Calculated properties

[r2SCAN+SOC] rhombohedral Lu4S [R-3m, rhombohedral]: calculated band gap = 0.00 eV